| Crystal | Symmetry | System | Theory | Isotropic ¹⁷O hyperfine coupling a [MHz] | Axial ¹⁷O hyperfine coupling b (A∥ = a + 2b) [MHz] | Quadrupole coupling eQVzz/h of ¹⁷O [MHz] | Field-gradient asymmetry η | Net spin on the atom (in its Voronoi cell) [electrons] | Net p spin on the atom (in its PAW sphere) [electrons] |
|---|---|---|---|---|---|---|---|---|---|
| monoclinic HfO2 | P21/c | Sn on Hf's site next to Ti on Hf's site, charge -1, spin 1/2, about C1 symmetry, nucleus: O with 3 Hf at 2.12 to 2.21 Å and 1 Ti at 2.19 Å, 2.19 Å from the atom with the most spin | HSE06 hybrid DFT | 2.39 | -1.85 | -0.63 | 0.53 | 0.015 | 0.001 |